crystal; symmetry; functional; remark; formation energy [eV per atom]
CoCrP2; Pmc21; r2SCAN meta-GGA; -; -0.5
Bi6Se4S2Te3; P-1; r²SCAN-L; doubtful: it includes the strain energy of another functional's geometry; -0.3